Q: What does HSE06+D3(BJ) give for MoSTe in Pnma?
A: The computed widest DOS gap near the Fermi level EF is 1.075 eV and the computed occupied-unoccupied gap is 1.075 eV.

Task: estimate the hybrid DFT (HSE06) result for the (11-20) surface of LaYCu2Si2 in P-3m1 (6.2 Å film) (remark: doubtful: the cells may differ in a second way, such as a distortion that only some of them made, so their differences needn't come from the stated change).
Answer: vacuum work function 3.85 eV

Q: What does hybrid DFT (HSE06) give for the N_C defect (site 4 of 8) in ordered Hf0.625Ti0.375C in Cm (1 in every 24 substituted)?
A: The D(E) averaged from about 0.4 eV below to about 0.4 eV above EF is 0.099 states/eV per atom.

Q: What does TASK give for the v_P^{×} defect (site 1 of 2) in Al3PAsSb in P1 (supercell of 48 atoms)?
A: The computed widest DOS gap near the Fermi level EF is 0.804 eV and the computed occupied-unoccupied gap is 0.804 eV.